Computed values

According to r2SCAN, Chevrel-phase SmMo6S8 has an average atomic basin volume of samarium from Bader analysis of 18.4 Å^3, an average atomic basin volume of molybdenum from Bader analysis of 13.2 Å^3 and an average atomic basin volume of sulfur from Bader analysis of 22.3 Å^3. According to r2SCAN, Sr2MgNi4Ge3 [P-4m2, #115] has an average atomic basin volume of strontium from Bader analysis of 17.5 Å^3, an average atomic basin volume of magnesium from Bader analysis of 6.7 Å^3, an average atomic basin volume of nickel from Bader analysis of 17.9 Å^3 and an average atomic basin volume of germanium from Bader analysis of 21.1 Å^3. According to r2SCAN, ZrAg9 [C2/m] has an average atomic basin volume of zirconium from Bader analysis of 14.6 Å^3 and an average atomic basin volume of silver from Bader analysis of 18.0 Å^3. According to r2SCAN+rVV10, ZrSb [P63/mmc, #194] has an average atomic basin volume of zirconium from Bader analysis of 16.2 Å^3 and an average atomic basin volume of antimony from Bader analysis of 33.3 Å^3. At the r2SCAN+U level, LiCe2TiO6 [P21/c, #14] shows an average atomic basin volume of lithium from Bader analysis of 3.0 Å^3, an average atomic basin volume of cerium from Bader analysis of 15.9 Å^3, an average atomic basin volume of titanium from Bader analysis of 6.6 Å^3 and an average atomic basin volume of oxygen from Bader analysis of 12.8 Å^3. According to r2SCAN+rVV10, Ba2LaInSe4 [P2/m, #10] has an average atomic basin volume of barium from Bader analysis of 28.1 Å^3, an average atomic basin volume of lanthanum from Bader analysis of 23.3 Å^3, an average atomic basin volume of indium from Bader analysis of 29.2 Å^3 and an average atomic basin volume of selenium from Bader analysis of 39.0 Å^3. According to r2SCAN, Sr2CePtO6 [C2/m, #12] has an average atomic basin volume of strontium from Bader analysis of 16.9 Å^3, an average atomic basin volume of cerium from Bader analysis of 15.0 Å^3, an average atomic basin volume of platinum from Bader analysis of 12.2 Å^3 and an average atomic basin volume of oxygen from Bader analysis of 13.4 Å^3. According to r2SCAN, BaAu12 [I4/mmm] has an average atomic basin volume of barium from Bader analysis of 23.5 Å^3 and an average atomic basin volume of gold from Bader analysis of 19.4 Å^3. At the r2SCAN+rVV10 level, Na3Pm3HfS8 [R-3m, #166] shows an average atomic basin volume of sodium from Bader analysis of 9.2 Å^3, an average atomic basin volume of promethium from Bader analysis of 18.3 Å^3, an average atomic basin volume of hafnium from Bader analysis of 12.4 Å^3 and an average atomic basin volume of sulfur from Bader analysis of 33.4 Å^3. According to r2SCAN+rVV10, Ca2YSe3 [Immm, #71] has an average atomic basin volume of calcium from Bader analysis of 13.6 Å^3, an average atomic basin volume of yttrium from Bader analysis of 16.2 Å^3 and an average atomic basin volume of selenium from Bader analysis of 35.0 Å^3. At the r2SCAN+U+rVV10 level, Co2PuI8 [P-1, #2] shows an average atomic basin volume of cobalt from Bader analysis of 15.2 Å^3, an average atomic basin volume of plutonium from Bader analysis of 21.4 Å^3 and an average atomic basin volume of iodine from Bader analysis of 47.1 Å^3. According to r2SCAN+rVV10, C15H11BF2N2 [C2/c] has an average atomic basin volume of carbon from Bader analysis of 11.0 Å^3, an average atomic basin volume of hydrogen from Bader analysis of 6.4 Å^3, an average atomic basin volume of boron from Bader analysis of 1.2 Å^3, an average atomic basin volume of nitrogen from Bader analysis of 12.5 Å^3 and an average atomic basin volume of fluorine from Bader analysis of 17.3 Å^3. According to r2SCAN, Al2AmSi2O8 [P-3c1, #165] has an average atomic basin volume of aluminum from Bader analysis of 3.5 Å^3, an average atomic basin volume of americium from Bader analysis of 22.6 Å^3, an average atomic basin volume of silicon from Bader analysis of 2.8 Å^3 and an average atomic basin volume of oxygen from Bader analysis of 17.4 Å^3. At the r2SCAN+rVV10 level, C18H13NO [C2/c, #15] shows an average atomic basin volume of carbon from Bader analysis of 10.6 Å^3, an average atomic basin volume of hydrogen from Bader analysis of 6.7 Å^3, an average atomic basin volume of oxygen from Bader analysis of 13.9 Å^3 and an average atomic basin volume of nitrogen from Bader analysis of 11.3 Å^3. At the r2SCAN level, TiV3S8 [P63mc, #186] shows an average atomic basin volume of titanium from Bader analysis of 8.8 Å^3, an average atomic basin volume of vanadium from Bader analysis of 8.8 Å^3 and an average atomic basin volume of sulfur from Bader analysis of 23.1 Å^3. According to r2SCAN, Ca3CuZn2 [Pnma] has an average atomic basin volume of calcium from Bader analysis of 17.0 Å^3, an average atomic basin volume of copper from Bader analysis of 26.8 Å^3 and an average atomic basin volume of zinc from Bader analysis of 38.3 Å^3.